Calculated properties

| Compound | Symmetry | System | Method | Remark | Surface energy [J/m²] |
|---|---|---|---|---|---|
| ScRuPtSn | I-4m2 | (100) surface, 10.7 Å film | HSE06 hybrid DFT | doubtful: it includes the strain energy of another functional's geometry | 1.78 |
| rhombohedral ordered K0.5Na0.5HgBr3 (11-20) surface | #148 | slab thickness = 14.2 Å | r²SCAN+SOC | doubtful: it includes the strain energy of another functional's geometry | 0.08 |